First-principles data

Sc$_{2}$HfPd$_{3}$ (Cmmm) by r2SCAN meta-GGA => real part of the relative permittivity at 633 nm -5.3, ε$_{2}$ at 633 nm 7.0
YNiIrGe$_{2}$ (P4/nmm) by r2SCAN meta-GGA => formation enthalpy -0.8 eV atom⁻¹
Ti$_{6}$IrN (P$\bar{1}$) by r2SCAN meta-GGA => formation enthalpy -0.8 eV atom⁻¹
CsLaGeI6 (P312) by r²SCAN+rVV10 => 5p orbital population per Cs atom (occupied states) 6.0, occupied Cs 5p band center relative to the valence band maximum -7.45 eV, 5d orbital population per La atom (occupied states) 1.7, 4f orbital population per La atom (occupied states) 0.2, occupied La 4f band center relative to the valence band maximum -0.92 eV, 4s orbital population per Ge atom (occupied states) 2.0
Cu2Mn3O8 (C2/m) by r²SCAN+U => bulk modulus divided by modulus of rigidity 2.14, longitudinal elastic wave velocity (v$_{l}$) 6.96 km/s, speed of sound (transverse waves) 3.73 km/s, Debye sound velocity v$_{D}$ 4.17 km/s, Debye temperature 575 K, minimal lattice thermal conductivity (k$_{min}$) 1.7 W/m·K
Sc$_{3}$SnCN (P$\bar{3}$m1) by r2SCAN meta-GGA => absorption cross section per particle volume (C$_{abs}$/V) for a small sphere immersed in water, 400 to 700 nm 20 μm²/μm³, absorption cross section per particle volume (C$_{abs}$/V) for a small sphere immersed in water, 700 to 1350 nm 5.2 μm²/μm³
Cs$_{3}$(NH$_{3}$)$_{4}$F$_{3}$ (I$\bar{4}$3d) by r²SCAN shifted to the HSE06 gap => static index of refraction (electronic only) 1.53, high-frequency relative permittivity 2.34, n(589 nm) 1.54, Abbe value 68, E$_{onset}$ (direct absorption, α = 1/μm) 6.77 eV, calculated E$_{onset}$ − E$_{g}$ 0.09 eV
Cs$_{4}$PuCl$_{7}$ (C2/m) by r²SCAN+rVV10 => magnetic moment on the plutonium atom 4.68 Bohr magnetons
C$_{6}$H$_{11}$NO$_{4}$ (C2) by HSE06 hybrid DFT => calculated smallest direct band-gap energy E$_{g}$,dir 6.42 eV, bandgap calculated with spin–orbit coupling (SOC) 6.42 eV
RbKTe$_{2}$ (P$\bar{6}$2m) by r²SCAN+rVV10 shifted to the HSE06 gap => calculated E$_{onset}$ − E$_{g}$ 2.05 eV, E$_{onset}$ (direct absorption, α = 10/μm) 3.26 eV, direct optical absorption coefficient α at λ = 589 nm 0.28 per μm, ideal solar cell efficiency η (thickness L = 0.5 μm, direct absorption) 4.3 %
Sc$_{2}$Fe$_{3}$Al (P6$_{3}$/mmc) by r2SCAN meta-GGA => ħω_p 1.91 eV, √⟨v_F²⟩ 1.76 ×10⁵ m/s, resistivity–mean free path product (ρλ) 26.8 ×10⁻¹⁶ Ω m², minimum plasma energy ħω_p 1.32 eV, ω$_{p}$,max 2.14 eV, resistivity–mean free path product along the best axis 23.2 ×10⁻¹⁶ Ω m²
BaP$_{3}$ (C2/m) by r²SCAN+rVV10 => band-gap shift per unit pressure -34.1 meV/GPa, calculated dE_g/d ln V 1.63 eV, calculated hydrostatic deformation potential of the lowest direct gap (dE/d ln V) 2.27 eV, K 47.7 GPa